crystal	symmetry	case	method	remark	result
α-Si₃N₄	-	biaxial ε∥ = +0.75%, (0001) plane	PET-OMAD-S (machine-learned potential)	-	strain energy Es 1.736 meV per atom; mean in-plane stress (negative in compression) 3.434 GPa
NiFe	C2/m, monoclinic	biaxial ε∥ = -1.5%, (001) plane	GGA-PBEsol	doubtful	strain energy Es 5.498 meV per atom
Cd₃Ga₂SnO₈	Cm, monoclinic	biaxial ε∥ = -1%, (100) plane	GGA-PBE	-	strain energy Es 1.721 meV per atom; mean in-plane stress (negative in compression) -1.918 GPa
MgSeO₄	Cmcm, orthorhombic	biaxial ε∥ = +1.5%, (001) plane	PET-MAD-S 1.6 (machine-learned potential)	-	strain energy Es 3.306 meV per atom; mean in-plane stress (negative in compression) 2.876 GPa
Hf₄ZrSe₁₀	-	2D sheet, in-plane εxx = εyy = +2.4%	GGA-PBEsol	-	strain energy Es 11.39 meV per atom; mean in-plane 2D stress (positive = tensile) 1.860 N/m
cubic SrZrO3	Pm-3m	+1% biaxial strain in the (111) plane	rigid-ion Morse (force field)	-	strain energy Es 2.501 meV per atom; mean in-plane stress (negative in compression) 2.766 GPa
NiAg₂Al₃	P4/mmm, tetragonal	biaxial ε∥ = +0.75%, (001) plane	PET-OMat-S (machine-learned potential)	-	strain energy Es 0.471 meV per atom; mean in-plane stress (negative in compression) 0.651 GPa
Sc₂BiAlO₆	R3, rhombohedral	+4.5% [11-20]/[0001] shear strain	PET-OMat-S+D3(BJ) (machine-learned potential)	-	strain energy Es 5.499 meV per atom; τ 3.193 GPa
NaLiNb2O6	R3	+2.4% biaxial strain in the (0001) plane	GGA-PBEsol	-	strain energy Es 7.256 meV per atom; mean in-plane stress (negative in compression) 4.457 GPa
ZnLa₂P₂Te	P-6m2, hexagonal	biaxial ε∥ = +0.75%, (0001) plane	GGA-PBE	-	strain energy Es 0.757 meV per atom; mean in-plane stress (negative in compression) 0.521 GPa
NaCuSe	P4/nmm, tetragonal	under uniaxial strain of +2.4% in the [110] direction, other dimensions fixed	RPBE	-	strain energy Es 1.985 meV per atom; σ (uniaxial, tension positive) 1.202 GPa
Hf₃CN₂	P6₃22, hexagonal	biaxial ε∥ = +2.4%, (0001) plane	r²SCAN	doubtful	strain energy Es 26.86 meV per atom
PdCu₅	C2/m, monoclinic	biaxial ε∥ = -0.8%, (010) plane	MEAM (force field)	-	strain energy Es 1.044 meV per atom; mean in-plane stress (negative in compression) -1.753 GPa
Co₂AgPd	P-6m2, hexagonal	-0.8% uniaxial strain parallel to [1-100]	MACE-MPA-0 (machine-learned potential)	-	strain energy Es 0.493 meV per atom; σ (uniaxial, tension positive) -1.408 GPa
SnSiO4	Cmmm	-1.6% uniaxial strain along [100]	PBE+D3	-	strain energy Es 3.131 meV per atom; σ (uniaxial, tension positive) -6.111 GPa
cubic BAs	F-43m	-1.6% biaxial strain in the (001) plane	GGA-PBE	-	strain energy Es 7.052 meV per atom; mean in-plane stress (negative in compression) -5.101 GPa
TiOCl	-	2D sheet, in-plane εxx = εyy = -1.2%	MACE-MPA-0 (machine-learned potential)	-	strain energy Es 2.373 meV per atom; mean in-plane 2D stress (positive = tensile) -1.464 N/m
ZrAsBr	-	sheet, -1.2% uniaxial strain in its plane, at right angles to a shortest lattice vector	DFT-LDA	-	strain energy Es 1.065 meV per atom; uniaxial stress (tension positive) -0.667 N/m
InAlAsBi	Pmm2, orthorhombic	+2.4% [010]/[001] shear strain	GGA-PBEsol	-	strain energy Es 1.496 meV per atom; τ 0.687 GPa
α-quartz-type GaAsO4	P3121	-0.8% uniaxial strain along [11-20]	GGA-PBEsol	-	strain energy Es 0.181 meV per atom; σ (uniaxial, tension positive) -0.311 GPa
anti-Ruddlesden-Popper Ba₄Sb₂O	-	+1.5% uniaxial strain parallel to [110]	MACE-MPA-0 (machine-learned potential)	-	strain energy Es 1.327 meV per atom; σ (uniaxial, tension positive) 0.758 GPa
Hf₂Ni₂Sn	P4/mbm, tetragonal	+1% uniaxial strain parallel to [001]	SevenNet-0 (machine-learned potential)	-	strain energy Es 0.243 meV per atom; σ (uniaxial, tension positive) 0.436 GPa
WS2	-	sheet, +0.75% biaxial strain in its plane	r²SCAN	-	strain energy Es 1.739 meV per atom; mean in-plane 2D stress (positive = tensile) 1.405 N/m
Nb3CN2	C2/m	+3.6% uniaxial strain along [001]	PET-MAD-S 1.6 (machine-learned potential)	-	strain energy Es 13.24 meV per atom; σ (uniaxial, tension positive) 10.77 GPa